Ag1 Au3 Sr2 [No. 8], $\mathrm{V_{Sr}}^{0}$ (site 2 of 2), 24-atom supercell by r2SCAN+SOC -> density of states within about 0.4 eV of the Fermi level 0.292 states/eV per atom
Co1 Ge2 Ni5 [No. 55], $\mathrm{Zn_{Ge}}$, sublattice concentration 1/8 by PBEsol -> density of states within about 0.4 eV of the Fermi level 0.914 states/eV per atom, spin polarisation near the Fermi level -32.74 %, net spin moment of the cell 6.667 μB, largest spin moment on one atom 0.948 μB
Au1 Cu5(10-10) slab [No. 189], d$_{slab}$ = 15.6 Å by r2SCAN+SOC -> theoretical band gap 0.0 eV
Rb1 Sb2 Se4(110) slab [No. 2], d$_{slab}$ = 10.6 Å by r2SCAN -> electron affinity 3.2 eV
Cu1 Ir1 Ni1 S4 [No. 74], $\mathrm{Rh_{Ir}}$, sublattice concentration 1/4 by PBEsol -> substitution energy -0.3 eV
Br1 Sb1 Sr2 [No. 141] by mTASK -> theoretical smallest direct gap 2.553 eV
Al2 Mo2 Ti1 [No. 127], $\mathrm{V_{Ti}}^{0}$, vs. pure elements, 30 atoms/cell by r2SCAN-L (remark: doubtful: it includes the strain energy of another functional's geometry) -> defect formation energy 3.1 eV
Cs1 S2 Sc1 [No. 166], $\mathrm{Sc_{i}}^{0}$, 28-atom supercell by AM05 (remark: doubtful: the moment doesn't fit the electron count, so bands are partly filled on this k-mesh) -> net spin moment of the cell 1.529 μB, largest spin moment on one atom 0.288 μB
AgCu2 [C2/m] by HISS -> density of states within about 0.4 eV of the Fermi level 0.218 states/eV per atom
Ti8CO4 [P-4m2], N substituting for O (site 2 of 3), 1 in 8 by GFN1-xTB (tight binding) -> density of states within about 0.4 eV of the Fermi level 2.140 states/eV per atom
B20 PdAl, $\mathrm{Ge_{Pd}}$, sublattice concentration 1/16 by HSE06 -> density of states within about 0.4 eV of the Fermi level 0.174 states/eV per atom
As5 Sc4 Ti1 [No. 87] by SCAN+rVV10 (remark: doubtful: it includes the strain energy of another functional's geometry) -> energy of formation -1.4 eV/atom
Ba3 Ca8 Sr3 [No. 2] by HSE06 -> density of states within about 0.4 eV of the Fermi level 1.029 states/eV per atom
Pb5 S1 Se3 Te1 [No. 44] by GFN1-xTB (tight binding) (remark: doubtful: the cell and its end members may not have kept one structure) -> energy of mixing from Pb5SSe4 and Pb5STe4 in the Immm structure 13.48 meV/atom
Ba2 N2 Ni1(001) slab [No. 139], d$_{slab}$ = 18.9 Å by N12-SX -> theoretical band gap 0.8 eV
Ni2AsSe2 [P63/mmc] by LDA -> theoretical band gap 0.0 eV
Lu2 Mg1 O6 Ti1(11-20) slab [No. 148], d$_{slab}$ = 5.4 Å by HSE06 -> mean distance to the nearest neighbour 1.968 Å, distance between the film's outermost nuclei 4.701 Å, shortest distance between two atoms 1.799 Å
F5 Ga1 Hf1 [No. 15], $\mathrm{Ta_{Hf}}$, sublattice concentration 1/4 by PBEsol -> lattice constant a 9.534 Å, lattice constant b 7.481 Å, lattice constant c 8.005 Å, mean distance from the doped site to its 6 nearest neighbours 1.989 Å, change in volume per atom -2.097 %
Bi2 Cd1 K4 [No. 166] by r2SCAN+SOC (remark: doubtful: it includes the strain energy of another functional's geometry) -> energy of formation -0.5 eV/atom
Sr2LaInTe4 [P2/m] by CAM-B3LYP -> theoretical widest gap near the Fermi level 3.015 eV, theoretical gap between filled and empty levels 3.015 eV
YNi4Cu8 [C2/m], neutral Ni-on-Cu antisite (14-fold site), 26-atom cell, from the pure elements by LDA (remark: doubtful: it includes the strain energy of another functional's geometry) -> defect formation energy 0.0 eV
Ga1 O6 Sc3 [No. 148], $\mathrm{Pb_{Sc}}$, sublattice concentration 1/12 by LDA -> net spin moment of the cell 0.909 μB, largest spin moment on one atom 0.223 μB
pyrite platinum pernitride, vanadium substituting for platinum, sublattice concentration 1/8 by r2SCAN -> substitution energy -1.3 eV
Rb4Al5In [Imm2] by TM (remark: doubtful: it includes the strain energy of another functional's geometry) -> energy of mixing from Rb2In3 and Rb2Al3 in the I4/mmm structure 14.76 meV/atom